Simulation summary

When MgSiAsP (space group Cc) is calculated with an optimally tuned hybrid (PBE-based), the tuned short-range Hartree–Fock exchange fraction is 28.2 % and the spread of the Wannier function used for tuning is 3.11 Å².
We ran r²SCAN on C15 CaPt2 (space group Fd-3m) and found that its formation enthalpy is -1.0 eV/atom.